Computed values

Formula & Space group & System & Functional & Remark & Result \\
\hline
NiSi & Pnma & migration of the S interstitial, at rest S takes a site of Ni and pushes that atom out, in the slowest direction, along [100] & RPBE + harmonic transition-state theory on rescaled r²SCAN geometries and vibrations & not checked against measurements; the small cell strains the saddle, raising its energy; the barrier within one plane is at rougher settings; one saddle of the network is mostly a move of host atoms, with an assumed prefactor; an unconverged hop may be higher; a lower path may have been missed; most of the impurity would be trapped at vacancies, so a measured diffusivity would be lower & log10 of the diffusivity in m²/s (100 °C) -24.9; log10 of the diffusivity in m²/s (400 °C) -16.8; log10 of the diffusivity in m²/s (800 °C) -13.1; activation energy of diffusion (Arrhenius slope at 400 °C) 1.33 eV; log10 of the diffusion prefactor D0 in m²/s (400 °C) -6.8 \\
gas-phase reaction Ni(dmap)2 → Ni(dmap) + dmap & - & dmap: 1-dimethylamino-2-propoxide & a collision-limit estimate on ωB97M-V//PBE0-D3(BJ) with Lindemann falloff & not checked against measurements; unsure, as CCSD(T) disagrees; a ground state's spin is unsure & log10 of an upper bound on the rate constant in s⁻¹ (300 °C, in 100 Pa of N2) -17.3 \\